DFT results

With DFT (r2SCAN), we obtain for CaCu2GaGe (#107) a density of states within about 0.2 eV of the Fermi level of 0.389 states/eV per atom, a Drude plasma energy (mean over directions) of 6.139 eV, a Drude plasma energy (in the basal plane) of 5.628 eV, a Drude plasma energy (along c) of 7.052 eV, a resistivity times mean free path, ρλ (mean over directions) of 11.01 10⁻¹⁶ Ω m² and a resistivity times mean free path, ρλ (in the basal plane) of 11.90 10⁻¹⁶ Ω m².
With DFT (PBEsol), we obtain for Mo3HfCN3 (#99) (at the lattice parameters of Ti3HfCN3) a density of states within about 0.2 eV of the Fermi level of 0.535 states/eV per atom.
With r2SCAN+SOC, we obtain for Au3Hg2 (#139) (remark: doubtful) a density of states within about 0.2 eV of the Fermi level of 0.318 states/eV per atom.
With DFT (PBEsol), we obtain for Rh2PdGa (I4/mmm) a density of states within about 0.2 eV of the Fermi level of 1.264 states/eV per atom, a mean Fermi velocity of 2.309 10⁵ m/s, a shear modulus (Hill average) of 71.45 GPa, a Young's modulus (Hill average) of 193.9 GPa, an elastic constant C11 of 279.7 GPa and an elastic constant C12 of 193.7 GPa.
With DFT (r2SCAN), we obtain for Ru4NiPdAl4 (#38) (-1.5% [001] uniaxial strain, lateral dimensions fixed) a density of states within about 0.2 eV of the Fermi level of 0.975 states/eV per atom, an energy relative to the unstrained cell of 2.615 meV/atom and a uniaxial stress, positive in tension of -4.420 GPa.
With DFT (r2SCAN), we obtain for HfSn2 (I4/mmm) (on the lattice of NbSn2) a density of states within about 0.2 eV of the Fermi level of 0.751 states/eV per atom, a mean Fermi velocity of 5.704 10⁵ m/s, a Drude plasma energy (mean over directions) of 6.354 eV, a Drude plasma energy (in the basal plane) of 6.432 eV, a Drude plasma energy (along c) of 6.194 eV and a resistivity times mean free path, ρλ (mean over directions) of 8.930 10⁻¹⁶ Ω m².
Calculations on Li8Al (#139) with DFT (r2SCAN) (remark: doubtful) yield a density of states within about 0.2 eV of the Fermi level of 0.376 states/eV per atom.
Calculations on Ti2NbSb (#123) with DFT (PBEsol) yield a density of states within about 0.2 eV of the Fermi level of 0.780 states/eV per atom, a mean Fermi velocity of 3.227 10⁵ m/s, a shear modulus (Hill average) of 72.89 GPa, a Young's modulus (Hill average) of 186.4 GPa, an elastic constant C11 of 215.9 GPa and an elastic constant C12 of 112.5 GPa.
With BLYP, we obtain for ordered ZrIn0.5Al0.5 (#123) a density of states within about 0.2 eV of the Fermi level of 0.760 states/eV per atom and a mean Fermi velocity of 3.823 10⁵ m/s.
Calculations on PdPt5Fe2 (#139) with hybrid DFT (HSE06) (remark: not the ground state) yield a density of states within about 0.2 eV of the Fermi level of 0.392 states/eV per atom, a spin polarisation near the Fermi level of -25.23 % and a largest spin moment on one atom of 3.845 μB.
Calculations on Al4NAs3 (#38) (under biaxial strain of +3% in the (010) plane) with vdW-DF-cx (remark: doubtful: the average over energy may be far from the value at the Fermi level itself, and can even change the other way) yield a density of states within about 0.2 eV of the Fermi level of 0.126 states/eV per atom.
Calculations on CuGeP2 (#122) (under biaxial strain of -1% in the (001) plane) with r2SCAN+rVV10 yield a density of states within about 0.2 eV of the Fermi level of 0.483 states/eV per atom.
With rVV10, we obtain for ordered HgGaSe1.5Te0.5 (#160) a density of states within about 0.2 eV of the Fermi level of 0.095 states/eV per atom.
With hybrid DFT (HSE06), we obtain for GdSnC (#129) (remark: doubtful: it relaxed to a cell whose proportions differ from the given one's by over 8%) a density of states within about 0.2 eV of the Fermi level of 0.474 states/eV per atom, a spin polarisation near the Fermi level of -5.03 % and a largest spin moment on one atom of 6.970 μB.
With r2SCAN+SOC, we obtain for Ba2SrSc (#99) a density of states within about 0.2 eV of the Fermi level of 1.465 states/eV per atom.
With DFT (r2SCAN), we obtain for TiNiSi4 (#166) (+1.5% [11-20] uniaxial strain, lateral dimensions fixed) a density of states within about 0.2 eV of the Fermi level of 0.333 states/eV per atom, an energy relative to the unstrained cell of 2.393 meV/atom and a uniaxial stress, positive in tension of 3.420 GPa.
Calculations on LiCu2Ge (#225) with hybrid DFT (HSE06) yield a density of states within about 0.2 eV of the Fermi level of 0.194 states/eV per atom and a mean Fermi velocity of 12.93 10⁵ m/s.
With DFT (PBEsol), we obtain for LiCu6Ge (#187) a density of states within about 0.2 eV of the Fermi level of 0.282 states/eV per atom.
With SOGGA, we obtain for LuNi2Si2 (#139) (+2% [100] uniaxial strain, lateral dimensions fixed) a density of states within about 0.2 eV of the Fermi level of 0.599 states/eV per atom, an energy relative to the unstrained cell of 4.134 meV/atom and a uniaxial stress, positive in tension of 4.840 GPa.
Calculations on RuTi3CN (#38) (at the lattice parameters of HfTi3CN) with vdW-DF yield a density of states within about 0.2 eV of the Fermi level of 0.669 states/eV per atom.
Calculations on Cr2Ta2C3 (#12) (under biaxial strain of +1% in the (010) plane) with DFT (r2SCAN) yield a density of states within about 0.2 eV of the Fermi level of 0.459 states/eV per atom, an energy relative to the unstrained cell of 3.837 meV/atom and a mean in-plane stress, positive in tension of 5.620 GPa.
Calculations on YPdGa2 (#166) with WC yield a density of states within about 0.2 eV of the Fermi level of 0.445 states/eV per atom and a mean Fermi velocity of 5.613 10⁵ m/s.
With r2SCAN+SOC, we obtain for V8Pd (#139) a density of states within about 0.2 eV of the Fermi level of 1.006 states/eV per atom.
Calculations on ZnAg3 (#47) (at the lattice parameters of MgAg3) with optB88-vdW yield a density of states within about 0.2 eV of the Fermi level of 0.297 states/eV per atom and a mean Fermi velocity of 11.24 10⁵ m/s.